First-principles data

Task: estimate the r2SCAN meta-GGA result for the (0001) face of Zr12O4N9 in R-3m.
Answer: work function 4.52 eV

Q: What does r²SCANh give for Ag16PbCd8Ge7S32 in P1?
A: The calculated band gap including spin-orbit coupling is 1.59 eV, the density ρ is 4.86 g/cm3 and the decomposition energy (negative if stable) is 12 meV/atom.

Q: What does r2SCAN meta-GGA give for the (100) face of ZnOHF in Pnma?
A: The surface energy γ is 0.54 J/m2.

Q: What does r2SCAN meta-GGA give for Ac2Te2O7 in Fd-3m?
A: The net magnetization is 0.00 μ_B/atom.

Q: What does r²SCANh give for Al8In8PdCu16S31 in P1?
A: The atomic volume is 19.7 Å^3/atom.

Task: estimate the r2SCAN meta-GGA result for MgCdAs4 in F222.
Answer: G-modulus 21 GPa and Young's modulus (Y) 55 GPa

Task: estimate the derived from HSE06, and from the study of doping limits (r²SCAN+rVV10, against HSE06's band edges) result for ZnMgTlLiS4 in I-4.
Answer: energy difference between the n-type and p-type doping limits 0.67 eV

Q: What does r²SCANh give for Cs2Cd2O3 in P21/m?
A: The calculated electronic band gap is 2.15 eV.

Task: estimate the r2SCAN meta-GGA result for Fe3Cu2S10 in P1.
Answer: density ρ 4.76 g/cm3, decomposition energy (negative if stable) 50 meV/atom, crystal binding energy relative to isolated atoms 3.76 eV per atom and D(EF) 0.31 per eV per atom

Q: What does PBE0 give for Ca16BiSi7O31F in Cm?
A: The density ρ is 3.31 g/cm3 and the decomposition energy (negative if stable) is 23 meV/atom.

Task: estimate the r2SCAN meta-GGA result for the (110) face of Be4GeS6 in I-42d.
Answer: surface energy γ 0.67 J/m2

Task: estimate the HSE06 hybrid DFT result for Zn5In4Ga4S17 in I-4.
Answer: calculated electronic band gap 2.90 eV